Computed values

| compound | case | method | effective coordination number of Zn | mean bond length of Zn [Å] | effective coordination number of Zr | mean bond length of Zr [Å] | effective coordination number of O | mean bond length of O [Å] |
|---|---|---|---|---|---|---|---|---|
| tetragonal (P42/nmc) ZrO2 with Zn on 3.12% of the cation sites and compensating vacancies on 1.56% of the O sites | clamped to the polar phase's (111) plane at -2% biaxial strain, in its own lowest orientation, one quasi-random Zr31ZnO63 cell | r2SCAN+rVV10 | 3.8 | 1.990 | 6.6 | 2.146 | 3.3 | 2.143 |